Calculated properties

At the RPBE level, the (101) surface of Zr2Ni3 (Fdd2) shows an E_ads(H) from RPBE of -0.66 eV, an OH adsorption energy (RPBE) of -1.854 eV and a DFT-RPBE adsorption energy of atomic hydrogen minus that of OH of 1.20 eV.

According to HSE06, Ti5N4 (I4/m) has a computed band-gap energy of 0.00 eV.

At the r2SCAN+rVV10 level, orthorhombic HgTmKS3 (Cmcm) shows a shear modulus G of 16 GPa and an elastic modulus of 41 GPa.

At the HSE06 level, orthorhombic HfP2S6 (Fdd2) shows a computed minimum direct band gap of 3.38 eV and a computed band gap with SOC of 3.30 eV.

According to r2SCAN, Mg3Pd3Zn2 (Immm) has an average volume per atom of 15.3 Å3/atom.

According to r2SCAN+rVV10, cubic HgEr2S4 (Fd-3m) (remark: 4f moments left out) has a total magnetic moment per atom of 0.00 μ_B/atom.

According to HSE06, orthorhombic Zn2HgTe3 (Cmc2_1) has a computed band-gap energy of 1.47 eV.

According to r2SCAN, the (331) surface of TiNi6Ge (Fm-3m) (no spin) has a surface energy of 2.39 J/m².

According to r2SCAN, the (110) surface of L10 MnGa (P4/mmm) has a work function of 4.44 eV.

At the r2SCAN+rVV10 level, rhombohedral Te4O9 (R-3) shows a heat of formation of -1.12 eV atom⁻¹.

According to r2SCAN+rVV10, Zr3O (R-3c) has a shear modulus G of 66 GPa and an elastic modulus of 172 GPa.

According to r2SCAN, the (102) surface of orthorhombic Rh3NbTa2 (Pmma) has a surface energy of 2.60 J/m².

According to an optimally tuned hybrid with spin-orbit coupling, monoclinic Ga2Cu2Te3S (C2) has a computed band-gap energy of 1.43 eV.

At the the study of doping limits (r2SCAN, against HSE06's band edges) level, rhombohedral BaAl2O7B2 (R32) shows an n-type pinning energy below the CBM of 0.72 eV, a p-type pinning level E_pin − E_VBM of 1.85 eV and a min(n-type doping limit below CBM, p-type doping limit above VBM) of 0.72 eV.

According to r2SCAN+rVV10, the (001) surface of tetragonal Al2HfGe (I-4m2) has a surface energy of 1.67 J/m².

At the r2SCAN level, tetragonal GaNdSb2 (I-42d) shows a bulk elastic modulus of 65 GPa.

At the r2SCAN+rVV10 level, the (0001) surface of rhombohedral PtSr2 (R-3m) shows a work function of 2.82 eV.

At the r2SCAN+rVV10 level, a neutral Sb vacancy in rhombohedral InSbSe2 (R-3m) (Sb-rich limit) shows a formation energy of -0.19 eV.

At the r2SCAN+U level, zircon-type CrLuO4 shows a ρ_calc of 6.39 g/cm^3 and an energy relative to competing phases of -7 meV per atom.

According to r2SCAN+rVV10, SrInAlSe4 (P4/nbm) (remark: no self-trapped carrier was found) has a self-trapped hole (STH) binding energy of 0.00 eV.

According to HSE06, Ga4SnSb2Se (I-42m) has a computed minimum direct band gap of 0.66 eV and a computed band gap with SOC of 0.52 eV.

According to r2SCAN+rVV10, orthorhombic potassium calcium bromide (KCaBr3) (Pnma) has a total magnetic moment per atom of 0.00 μ_B/atom.

At the HSE06 level, triclinic FeMg7Cu16O32 (P1) shows an average volume per atom of 11.4 Å3/atom.

At the r2SCAN level, orthorhombic Ni4Th3Ge4 (Immm) shows a bulk elastic modulus of 132 GPa.

According to r2SCAN, BaRh6B4 (P6/mmm) has a ρ_calc of 8.38 g/cm^3, an energy relative to competing phases of 56 meV per atom, a cohesive energy of 5.83 eV atom⁻¹ and a density of states at the Fermi level of 0.26 per eV per atom.

At the r2SCAN level, the (11-1) surface of Ni3RhGe4 (Pm) (no spin) shows a surface energy of 1.49 J/m².

According to r2SCAN, the (114) surface of ZrGeO4 (I41/a) has a surface energy of 1.32 J/m².

According to RPBE, the (110) surface of cubic Al2Mo3C (P4_132) (remark: on (110), next to Al and Mo) has an activation barrier Ea for N2(ads) dissociation calculated with the RPBE functional of 0.96 eV, a RPBE activation energy for N2 dissociation from the gas phase of 0.28 eV, a dissociative chemisorption energy of N2 with fragments on neighbouring sites at the RPBE level of -2.18 eV and a N2 dissociation TS energy (RPBE) of 0.277 eV.

According to r2SCAN+rVV10, cubic thallium tantalum selenide (Tl3TaSe4) (I-43m) has an average volume per atom of 30.6 Å3/atom.

According to r2SCAN, orthorhombic Sc3S (Cmcm) has a bulk elastic modulus of 75 GPa.

According to r2SCAN+rVV10, tetragonal ZnNaAs (P4/nmm) has an average volume per atom of 19.8 Å3/atom.

According to r2SCAN, an interstitial C atom in monoclinic AuSr2Ge2 (C2/m) (remark: with the framework broken) has a C binding energy (one added atom) of -1.47 eV.